Mg₂YPd₄Zn [No. 166], neutral zinc-site vacancy (V_Zn), 32-atom simulation cell, with respect to the elemental phases by MACE-MPA-0 (machine-learned potential) -> defect formation energy 1.69 eV
Rh₂Ga₅ [No. 2], neutral gallium on the rhodium site (Ga_Rh), calculated in a cell of 28 atoms by DFT (r2SCAN) -> density of states within about 0.4 eV of the Fermi level 0.265 states/eV per atom
K₂CdSnS₄ [No. 5], iodine dopant on a sulfur site (I_S) (site 2 of 2), x_I = 6.25% by DFT (r2SCAN) -> net spin moment of the cell 1 μB, largest spin moment on one atom 0.192 μB
Y₆CoBr₁₀ (010) surface [No. 2], 8.0 Å thick layer by HISS (remark: doubtful: it includes the strain energy of another functional's geometry) -> surface energy 0.08 J/m²
stannite Cu₂ZnGeS₄ [No. 121], lead dopant on a zinc site (Pb_Zn), on 1 of 4 sublattice sites by DFT-PBEsol -> substitution energy 1.84 eV
15R-ZnS, bismuth dopant on a zinc site (Bi_Zn) (site 4 of 5), on 1 of 15 sublattice sites by DFT (r2SCAN) -> substitution energy 3.45 eV
PdPtGe [P4/nmm], (100) surface, 3.8 Å film by MS-B86bl (remark: doubtful: it includes the strain energy of another functional's geometry) -> surface energy 1.29 J/m²
ZrCu₆Ga₆ [No. 12], neutral copper-site vacancy (V_Cu) (site 1 of 2), 26-atom simulation cell, with respect to the elemental phases by DFT (r2SCAN) -> defect formation energy 0.81 eV
ZrAg₃S₄ [No. 215], neutral sulfur-site vacancy (V_S), calculated in a cell of 32 atoms by DFT (r2SCAN) -> mean outward shift of the defect site's first shell of neighbours 0.425 Å, largest shift of a host atom 0.637 Å
Ga₄Se₃Te₃ (010) surface [No. 8], 8.1 Å thick layer by DFT-PBEsol -> electron affinity 4.06 eV
MgInAsSe [No. 160] by PET-OMat-S (machine-learned potential) -> volume 28.6 Å³ per atom
La₄Ga₂Al [No. 166] by DFT (r2SCAN) -> density of states within about 0.4 eV of the Fermi level 0.889 states/eV per atom
Li₂NiO₆I [No. 146], cobalt dopant on a nickel site (Co_Ni), on 1 of 4 sublattice sites by r²SCAN+rVV10 (remark: doubtful: it includes the strain energy of another functional's geometry) -> substitution energy -1.03 eV
Sr₂MgGa₃Al₄ [No. 21], silicon dopant on a gallium site (Si_Ga) (5-fold site), on 1 of 9 sublattice sites by DFT (r2SCAN) -> lattice constant a 6.225 Å, lattice constant b 6.261 Å, lattice constant c 11.21 Å, mean distance from the doped site to its 5 nearest neighbours 2.611 Å, change in volume per atom -0.309 %
Ge2Si3C3 [Pm] by DFT (r2SCAN) -> volume 13.0 Å³ per atom
CaVO₃, (100) film, ca. 8 Å thick, outermost oxygen exchanged for sulfur by DFT-PBEsol -> net moment 0.07 μB per atom